ordered CdSe0.5Te0.5 in P-6m2, under an applied pressure of 4.5 GPa by PBEsol => density of states within about 0.2 eV of the Fermi level 0.133 states/eV per atom
RuFeBr6, isolated sheet, ε_biax = -1.6% in plane by PBEsol (remark: doubtful) => density of states within about 0.2 eV of the Fermi level 1.217 states/eV per atom, spin polarisation near the Fermi level 21.67 %, largest spin moment on one atom 3.550 μB, energy relative to the unstrained cell 2.333 meV/atom, mean in-plane stress, positive in tension -0.458 N/m